Computed values

Lu incorporated on the Zr sublattice (site 1 of 4) in trigonal Zr$_5$Te$_6$ (P$\bar{3}$m1) (1 in every 15 substituted) was studied in DFT (r2SCAN), where its electronic density of states near the Fermi level (within about 0.4 eV) equals 0.594 states/eV per atom.
A neutral Hf vacancy in trigonal HfCo$_3$Al$_2$ (P$\bar{3}$m1) (36-site supercell) was studied in BEEF-vdW, where its electronic density of states near the Fermi level (within about 0.4 eV) equals 0.653 states/eV per atom, its total spin moment m$_s$ of the cell equals 0.002 μB and its maximum site-projected spin moment equals 0.003 μB.
Within hybrid DFT (HSE06), hexagonal Zr$_2$NiZn$_3$ (P6$_3$/mmc) is found to have an electronic density of states near the Fermi level (within about 0.4 eV) of 0.573 states/eV per atom.
Hf substituting for Zr (8-fold site) in Zr4MnRh3 (P4/mmm) (1 in 16) was studied in hybrid DFT (HSE06), where its electronic density of states near the Fermi level (within about 0.4 eV) equals 0.515 states/eV per atom.
hexagonal Ti$_5$In$_3$ (P6$_3$/mcm) was studied in DFT (LDA), where its electronic density of states near the Fermi level (within about 0.4 eV) equals 1.221 states/eV per atom.
monoclinic Co$_2$Ni$_3$Al$_2$ (C2/m) was studied in DFT (r2SCAN), where its electronic density of states near the Fermi level (within about 0.4 eV) equals 0.689 states/eV per atom, its spin polarisation near the Fermi level equals -45.82 % and its maximum site-projected spin moment equals 1.739 μB.
Within hybrid DFT (HSE06), monoclinic Sc$_6$PTe$_3$Se$_2$ (C2/m) is found to have an electronic density of states near the Fermi level (within about 0.4 eV) of 0.346 states/eV per atom.
Au substituting for Pd in PdAl (P213) (1 in 16) was studied in DFT (LDA), where its electronic density of states near the Fermi level (within about 0.4 eV) equals 0.216 states/eV per atom.
Within DFT (r2SCAN), neutral Ag on the Al site in rhombohedral Sc$_4$Ag$_2$ZnAl (R$\bar{3}$m) (32-site supercell) is found to have an electronic density of states near the Fermi level (within about 0.4 eV) of 0.776 states/eV per atom.
monoclinic Hf$_2$Ni$_2$Si$_3$ (P2$_1$/m) was studied in DFT (r2SCAN), where its electronic density of states near the Fermi level (within about 0.4 eV) equals 0.387 states/eV per atom.
Within r2SCAN-L, neutral Pd on the Zr site in tetragonal ZrIr$_2$Pd (P4/mmm) (32-site supercell) is found to have an electronic density of states near the Fermi level (within about 0.4 eV) of 0.875 states/eV per atom.
Within DFT (PBEsol), a neutral Ag vacancy (6-fold site) in cubic SrAg$_5$ (F$\bar{4}$3m) (24-site supercell) is found to have an electronic density of states near the Fermi level (within about 0.4 eV) of 0.380 states/eV per atom.
tetragonal dimanganese boride (I4/mcm) was studied in DFT (r2SCAN), where its electronic density of states near the Fermi level (within about 0.4 eV) equals 0.926 states/eV per atom.
Within DFT (r2SCAN), neutral Co on the Ni site in tetragonal ScCo$_2$NiC (P4/mmm) (30-site supercell) is found to have an electronic density of states near the Fermi level (within about 0.4 eV) of 0.640 states/eV per atom.
A neutral Si-on-Ru antisite in SrRuSi3 (I4mm) (25-atom cell) was studied in AM05, where its electronic density of states near the Fermi level (within about 0.4 eV) equals 0.395 states/eV per atom.
Within WC, a neutral Pd vacancy (next to 5 Pd, 8 Sc and 1 Zn) in tetragonal Sc$_4$Pd$_3$Zn (P4/mmm) (32-site supercell) is found to have an electronic density of states near the Fermi level (within about 0.4 eV) of 0.809 states/eV per atom.